* PbNi$_2$Pt [I$\bar{4}$m2], at the lattice parameters of PtNi$_2$Ga: LDA (VWN) density of electronic states g(E) within roughly 0.2 eV on either side of the Fermi level 0.459 states/eV per atom, mean Fermi velocity ⟨v$_F$⟩ 5.483 10⁵ m/s, largest on-site spin moment 0.000 Bohr magnetons
* Mn$_2$B$_2$Si [Cmmm], (001) biaxial strain, ε = -2.4%: SCAN+rVV10 density of electronic states g(E) within roughly 0.2 eV on either side of the Fermi level 0.325 states/eV per atom, energy relative to the unstrained structure 22.86 meV per atom, mean in-plane stress (negative in compression) -17.58 GPa
* NiAuSn [I4/mmm], +1.5% uniaxial strain along [100]: DFT (LDA) density of electronic states g(E) within roughly 0.2 eV on either side of the Fermi level 0.659 states/eV per atom, energy relative to the unstrained structure 1.233 meV per atom, uniaxial stress (+ tensile, − compressive) 1.561 GPa
* In$_3$NAsSb [P3m1], +1% strain along the [1$\bar{1}$00] axis, no transverse cell relaxation: DFT-HSE06 density of electronic states g(E) within roughly 0.2 eV on either side of the Fermi level 0.142 states/eV per atom
* ZnCuMgSr [R3m]: DFT-r2SCAN density of electronic states g(E) within roughly 0.2 eV on either side of the Fermi level 0.488 states/eV per atom, mean Fermi velocity ⟨v$_F$⟩ 6.611 10⁵ m/s, polarization-averaged intraband plasma energy 5.504 eV, in-plane Drude plasma frequency 6.061 eV, Drude ħω_p (c-axis component) 4.175 eV, direction-averaged ρλ 13.37 10⁻¹⁶ Ω m²
* SnMgTe$_2$ [R$\bar{3}$m], at 0.5 gigapascals: DFT (LDA) density of electronic states g(E) within roughly 0.2 eV on either side of the Fermi level 0.040 states/eV per atom
* Sn$_2$Zr$_6$O [Fm$\bar{3}$m], at the lattice parameters of Ti$_6$Sn$_2$O: DFT-r2SCAN density of electronic states g(E) within roughly 0.2 eV on either side of the Fermi level 0.953 states/eV per atom
* TaIrGe [P-6m2]: HISS+SOC density of electronic states g(E) within roughly 0.2 eV on either side of the Fermi level 0.157 states/eV per atom